Computed values

Task: estimate the PBE0@PBE result for orthorhombic InGaAlP3 [Imm2] (+2% biaxial strain in (001), no Poisson relaxation).
Answer: calculated E_g 2.52 eV

Task: estimate the r2SCAN+D4 result for monoclinic B2NAs [Pm] (strained +4.5% in shear between [001] and [010]).
Answer: DOS within ~0.4 eV of E_F 0.110 states/eV per atom

Task: estimate the rVV10 result for Ca2SnGeF8 [P4mm] (at 4 GPa).
Answer: cell volume per atom 13.2 Å³/atom

Task: estimate the GGA-PBEsol result for monoclinic CoNi3Si4 [Pm].
Answer: cell volume per atom 11.7 Å³/atom